Task: estimate the r²SCAN result for ordered Sr0.5Ca0.5Br (R-3m, #166) (uniaxially strained by +3% along [1-100], zero transverse strain) (remark: without LO-TO splitting).
Answer: highest-frequency Γ mode without LO–TO splitting 147 cm-1

Q: What does LDA give for Zr3MnO (Pm-3m)?
A: The theoretical band gap is 0.00 eV.

Task: estimate the SG4 result for SrN6 (Fddd, #70).
Answer: ΔHf -0.22 eV/atom
In the lab, it shows a formation enthalpy of 8.8 kJ/mol (298 K).

Q: What does MACE-MPA-0 (machine-learned potential) give for ZrTa2SiC2 (P6_3mc, #186)?
A: The GH is 129.4 GPa, the polycrystalline Young's modulus (Hill) is 327.6 GPa, the elastic tensor component C11 is 395.4 GPa, the elastic tensor component C12 is 143.6 GPa, the elastic tensor component C13 is 170.0 GPa and the elastic tensor component C33 is 341.2 GPa.